Ca1 Se3 Sn2 [Immm] / r2SCAN (remark: without LO-TO splitting) / highest optical phonon frequency at Γ: 186 1/cm
As2 B5 P2 Sb1 [R3m] / PET-MAD-S 1.6 (machine-learned potential) (remark: without LO-TO splitting) / highest optical phonon frequency at Γ: 806 1/cm